Calculated properties

[LAK] tetragonal Sn2PdLa5 (space group I4/mmm, #139) (remark: doubtful: it includes the strain energy of another functional's geometry): mixing energy relative to Pd3Sn and La3Sn in the Pm-3m structure = -18.00 meV atom⁻¹